Computed values

r²SCAN run on SrIrAs2 (space group #166) finished: mean interband ε2 from 800 to 2500 nm = 16
r²SCAN run on Ag3Au3In2 (space group Pmmm) finished: mean interband ε2 from 800 to 2500 nm = 27